At the r2SCAN level, heavily doped GaSb (F-43m) with 3.12% substitution of Ga by Be ([Be] = 5.5×10²⁰ cm⁻³) (periodically arranged neutral dopants, cell fixed to the undoped r2SCAN+rVV10 one) (remark: not checked against measurements) shows a change from spin-orbit coupling in the Fermi level's depth in the band (undoped host with as many holes in rigid bands) of 0.173 eV.